Compound; Space group; Case; Method; Remark; Surface energy [J/m2]
tetragonal Ru2CoNi2Al5(110); P4mm; 4.2 Å film; HSE06; doubtful: it includes the strain energy of another functional's geometry; 2.3
monoclinic IrSi(010); P21/c; 11.4 Å film; r2SCAN+SOC; doubtful: it includes the strain energy of another functional's geometry; 2.2
tetragonal HoNi2Ge2(100); I4/mmm; 4.0 Å film; SevenNet-l3i5 (machine-learned potential); not the ground state; 1.1
hexagonal TaCo6Ge6(10-11); P6/mmm; 11.2 Å film; PBEsol; -; 1.8